RhAgS2 in R3m, element: Ag
functional: r²SCAN+rVV10, harmonic
lowest optical phonon at Γ (negative if imaginary) by r2SCAN: 22 cm⁻¹
highest phonon at Γ without the LO shift by r2SCAN: 391 cm⁻¹
lowest phonon among the waves that double the cell (negative if imaginary) by r2SCAN: -14 cm⁻¹
most imaginary phonon (negative, or 0 if there is none) by r2SCAN: -25 cm⁻¹
top of the phonon spectrum by r2SCAN: 391 cm⁻¹

Bi2Se2S in Pnma
functional: Meep, on r²SCAN with the gap of HSE06
wire-grid extinction ratio at 365 nm: 54.2 dB
wire-grid transmittance at 365 nm: 56 %

ZnMgSe2 in P-4m2, temperature: 300
functional: Boltzmann equation in PET-MAD, on a structure that the potential relaxed and DFT didn't
share of the lattice thermal conductivity that is tunnelling between modes at 300 K by the Boltzmann equation in a learned potential: 1.39 %
share of the heat-carrying phonons' scattering that is by four-phonon collisions at 300 K by the Boltzmann equation in a learned potential: 14.0 %
free path beyond which half of the heat is carried at 300 K by the Boltzmann equation in a learned potential: 103.6 nm
lattice thermal conductivity along a at 300 K by the Boltzmann equation in a learned potential: 15.18 W/(m K)
lattice thermal conductivity along b at 300 K by the Boltzmann equation in a learned potential: 15.18 W/(m K)
lattice thermal conductivity along c at 300 K by the Boltzmann equation in a learned potential: 10.54 W/(m K)

GaSiPN4 in R-3, (21-31) surface
functional: r²SCAN
surface energy: 2.23 J/m²

Co7TaTiHf5MgSb8 in R3m, temperature: 300
functional: Boltzmann equation in PET-MAD, on a structure that the potential relaxed and DFT didn't
mean lattice thermal conductivity at 300 K by the Boltzmann equation in a learned potential: 5.23 W/(m K)
lattice thermal conductivity in its best direction at 300 K by the Boltzmann equation in a learned potential: 6.90 W/(m K)
lattice thermal conductivity in its worst direction at 300 K by the Boltzmann equation in a learned potential: 1.91 W/(m K)
ratio of the best direction's lattice thermal conductivity to the worst's at 300 K by the Boltzmann equation in a learned potential: 3.61
mean lattice thermal conductivity with one isotope of each element at 300 K by the Boltzmann equation in a learned potential: 5.27 W/(m K)
mean width of the phonons, as a share of their frequency, at 300 K by the Boltzmann equation in a learned potential: 0.80 %

DyNi4Cd in F-43m
functional: r²SCAN
remark: 4f moments left out; the magnetic order is undecided
largest atomic moment: 0.21 μB
magnetisation: 0.09 T
size of the spin polarisation at Fermi level: 27 %
lead of parallel spins over the best other order: 2 meV per magnetic atom

Zr3HfMg2N6 in P6_3/mmc
functional: r²SCAN
bulk modulus: 211 GPa

PtCa2O4 in Pbam, temperature: 300
functional: HSE
lattice thermal conductivity in its best direction at 300 K by the Boltzmann equation in HSE06: 29.55 W/(m K)
mean lattice thermal conductivity with one isotope of each element at 300 K by the Boltzmann equation in HSE06: 16.11 W/(m K)
share of the heat-carrying phonons' scattering that is by four-phonon collisions at 300 K by the Boltzmann equation in HSE06: 8.8 %
free path beyond which half of the heat is carried at 300 K by the Boltzmann equation in HSE06: 39.6 nm
lattice thermal conductivity along a at 300 K by the Boltzmann equation in HSE06: 7.28 W/(m K)
lattice thermal conductivity along b at 300 K by the Boltzmann equation in HSE06: 10.99 W/(m K)